- Dy4 O5 S1 (P-3m1): G0W0 with the Bethe-Salpeter equation (from r²SCAN) (remark: 4f levels left out) lowest zero-momentum exciton energy E<sub>X</sub> (G0W0/BSE) 4.70 eV, calculated binding energy of the exciton associated with the optical gap 0.34 eV
- Ti3CoNi2Ga3 (P-6): r²SCAN average volume per atom 13.6 A^3/atom
- As12 Ga23 P11 Si2 (P3m1): HSE calculated energy gap including spin-orbit interaction 0.74 eV, density ρ 4.63 g cm⁻³, energy relative to competing phases 37 meV atom⁻¹
- O6 Sc1 Sr3 Y1 (R-3c): r²SCAN magnetic moment per atom 0.00 μB per atom
- (11-20)-oriented Be3 Hg1 Te4 surface (P6<sub>3</sub>mc): r²SCAN+rVV10 γ<sub>surf</sub> 0.39 J/m²
- Al1 Cu4 Ni1 (P-6): r²SCAN bulk modulus B<sub>0</sub> 166 GPa
- Na1 O2 Y2 (I4/mmm): r²SCAN+rVV10 shear modulus G 20 GPa, Young's modulus of elasticity 48 GPa
- La1 Tl7 (Fm-3m): r²SCAN formation energy from the elements -0.18 eV/atom
- ordered Mg<sub>0.4</sub>Cd<sub>0.2</sub>Zn<sub>0.4</sub>S (Pmm2): r²SCAN magnetic moment per atom 0.00 μB per atom
- B1 Li1 O6 Si2 (I-42d): r²SCAN magnetic moment per atom 0.00 μB per atom
- H1 Ti3 (R-3m): r²SCAN shear modulus G 52 GPa, Young's modulus of elasticity 137 GPa
- RbZn2VMoO8 (R3): HSE calculated VBM–CBM gap 4.74 eV